Computed values

We ran r2SCAN+U on Rb3Li2VF9 in C2/m, #12 and found that its electron mass (along b) is 31 m_e.

When Ba2SrCaSb2O in Immm is calculated with r2SCAN+rVV10, the electron mass (along a) is 0.15 m_e, the electron mass (along b) is 0.16 m_e and the electron mass (along c) is 1.1 m_e.

We ran r2SCAN on Re3S4Br in P21/c, #14 and found that its electron mass (at 31° from the normal to the ab plane) is 1.4 m_e, its electron mass (along b) is 2.5 m_e and its electron mass (at 31° from a) is 6.8 m_e.

We ran r2SCAN+U on K2CdFeO4 in I-4 and found that its electron mass (in the ab plane) is 9.8 m_e and its electron mass (along c) is 18 m_e.

When Ge2Sb2Se5 in P-3m1 is calculated with r2SCAN+rVV10, the electron mass (in the ab plane) is 0.16 m_e and the electron mass (along c) is 0.59 m_e.

When BaSr2O3 in P-3m1, #164 is calculated with r2SCAN, the electron mass (in the ab plane) is 0.52 m_e and the electron mass (along c) is 0.66 m_e.

We ran r2SCAN on CaCm2H8 in Immm and found that its electron mass (along a) is 0.82 m_e, its electron mass (along c) is 0.88 m_e and its electron mass (along b) is 1.4 m_e.

When Tl3Sm3NpS8 in R-3m is calculated with r2SCAN+rVV10, the electron mass (in the ab plane) is 2.8 m_e.